Calculated properties

1. Ta3W5 [Pmm2]: BLYP (remark: doubtful: it includes the strain energy of another functional's geometry) formation energy per atom 0.06 eV atom⁻¹
2. In-Cu-Bi compound InCu$_{2}$Bi [Pmmn]: PBEsol formation energy per atom 0.06 eV atom⁻¹
3. AlGa$_{3}$PAs$_{3}$ [R3m]: PET-OMAD-S (machine-learned potential) formation energy per atom -0.36 eV atom⁻¹
4. Ba-Sr-Zn compound Ba$_{2}$SrZn [P4/mmm]: r2SCAN formation energy per atom -0.10 eV atom⁻¹
5. tantalum zirconium titanium nitride TaZr$_{2}$TiN$_{2}$ [Amm2]: PBEsol formation energy per atom -1.29 eV atom⁻¹
6. magnesium niobium selenide Mg$_{2}$Nb$_{2}$Se$_{7}$ [C2/m]: SevenNet-0 (machine-learned potential) formation energy per atom -0.74 eV atom⁻¹
7. Nb-Mo-Al compound Nb$_{4}$MoAl [P4/mmm]: OFR2 formation energy per atom -0.13 eV atom⁻¹
8. Li$_{3}$SbS$_{4}$ [I-42m]: LDA (remark: doubtful: it includes the strain energy of another functional's geometry) formation energy per atom -0.92 eV atom⁻¹